Computed values

crystal & case & method & remark & mean I-Cu ICOHP (added I bonded to 2 Cu) [eV] & mean I-Cu bond order ICOBI (added I bonded to 2 Cu) \\
\hline
initially bare Cu(111), after adsorbing 13.7 I per nm² & 0.66 nm² cell & r2SCAN+rVV10 & a rebuilt layer, which a real surface needn't reach; from a provisional projection; r2SCAN+rVV10's magnetism here may be an artefact & -1.81 & 0.33 \\